First-principles data

| compound | case | method | remark | ETS(covered) − ETS(clean), both relative to the gas phase [eV] |
|---|---|---|---|---|
| the reaction Rh(acac)(cod)* → Rh(acac)* + cod* on Rh(111) precovered with 15.9 Zn per nm² | 1.57 nm² cell, acac: acetylacetonate, cod: 1,5-cyclooctadiene | r²SCAN+rVV10//rev-vdW-DF2 | the same calculation in rev-vdW-DF2 missed its lab check on clean surfaces' barriers; the clean surface's value is doubtful; only an estimate, as no saddle converged; the slab's lower magnetic state isn't used; it binds differently on the clean surface | 2.17 |